{"compound": "hexagonal Nb2CrFe3", "space_group": "No. 194", "system": "(10-10) slab, thickness t = 12.5 Å", "method": "r2SCAN", "remark": "doubtful", "density of states within about 0.2 eV of the Fermi energy [states/eV per atom]": 0.924, "spin polarisation of the electronic states near the Fermi level [%]": -6.70, "largest local spin magnetic moment μ_spin [μB]": 2.876}
{"compound": "PbZn3S4", "space_group": "P-43m", "system": "In substituting for Pb, 1 in 4", "method": "r2SCAN", "lattice parameter a [Å]": 5.671, "⟨d⟩ from the doped site to its 4 NNs [Å]": 2.508, "volume change per atom [%]": -1.151}
{"compound": "hexagonal ZrAuIn", "space_group": "No. 194", "system": "neutral point defect Zr_Au, supercell size: 36 atoms, reference: pure elements", "method": "HSE06", "remark": "doubtful: it includes the strain energy of another functional's geometry", "formation enthalpy [eV]": 1.81}
{"compound": "tetragonal Cu2CdSnTe4", "space_group": "No. 121", "system": "point defect Fe_Cd, 1 out of 4", "method": "vdW-DF2", "remark": "doubtful: the moment doesn't fit the electron count, so bands are partly filled on this k-mesh", "net magnetic moment of the simulation cell (spin only) [μB]": 3.818, "largest local spin magnetic moment μ_spin [μB]": 2.961}
{"compound": "tetragonal Mg2LaInSi", "space_group": "No. 107", "system": "(100) slab, thickness t = 4.4 Å", "method": "PBEsol", "density of states within about 0.2 eV of the Fermi energy [states/eV per atom]": 0.618}
{"compound": "In8Al", "space_group": "I4/mmm", "system": "(100) surface, 10.1 Å film", "method": "r2SCAN", "remark": "doubtful", "density of states within about 0.2 eV of the Fermi energy [states/eV per atom]": 0.433}
{"compound": "Sc4InGa3N8", "space_group": "P3m1", "system": "neutral N vacancy (site 3 of 8), 48-atom cell, from the pure elements", "method": "r2SCAN", "formation enthalpy [eV]": 4.89}
{"compound": "SiS2", "system": "point defect Ga_Si in a sheet, 4.17% Ga substitution", "method": "HISS", "electron affinity (EA) [eV]": 7.07}
{"compound": "monoclinic V2Sn2S5Se3", "space_group": "No. 8", "method": "rVV10", "average volume per atom [Å³ per atom]": 22.6}
{"compound": "trigonal Mn9Si2Ge", "space_group": "No. 164", "method": "r2SCAN", "density of states within about 0.4 eV of the Fermi energy [states/eV per atom]": 0.759, "spin polarisation of the electronic states near the Fermi level [%]": -24.43, "isotropic shear modulus μ (Hill approximation) [GPa]": 85.10, "Young's modulus E in the Hill approximation [GPa]": 180.1, "largest local spin magnetic moment μ_spin [μB]": 3.123, "mixing enthalpy with respect to Pm-3m Mn3Ge and Pm-3m Mn3Si [meV atom⁻¹]": 7.898}
{"compound": "trigonal WMo2VTe8", "space_group": "No. 156", "method": "BEEF-vdW", "largest local spin magnetic moment μ_spin [μB]": 0.996}
{"compound": "CoNi5", "space_group": "P4/mmm", "method": "PBEsol", "density of states within about 0.2 eV of the Fermi energy [states/eV per atom]": 1.352, "spin polarisation of the electronic states near the Fermi level [%]": -75.59, "isotropic shear modulus μ (Hill approximation) [GPa]": 116.5, "Young's modulus E in the Hill approximation [GPa]": 299.6, "elastic stiffness c11 [GPa]": 427.8, "elastic stiffness c12 [GPa]": 95.45}
{"compound": "monoclinic CsAsF4", "space_group": "No. 5", "method": "PBEsol", "electron effective mass [m_0]": 1.47}
{"compound": "ScTaRuFe", "space_group": "F-43m", "system": "(110) surface, 6.6 Å film", "method": "r2SCAN", "remark": "doubtful", "electron work function [eV]": 4.27}
{"compound": "monoclinic CdHg5STe5", "space_group": "No. 8", "system": "neutral point defect Te_Hg (site 2 of 5), supercell size: 36 atoms, reference: pure elements", "method": "r2SCAN", "formation enthalpy [eV]": 1.59}
{"compound": "Ga2AlAsTe3", "space_group": "Cm", "method": "PBEsol", "Debye temperature Θ_D from the average sound velocity [K]": 234.0}